Within HISS, Mg2Cu3Sb (R-3m) is found to have a mean atomic volume of 17 Å^3/atom.